- Hf3V [Fm-3m, No. 225]: PBEsol+SOC (remark: doubtful: it includes the strain energy of another functional's geometry) mixing energy relative to V and Hf in the Im-3m structure 91.50 meV per atom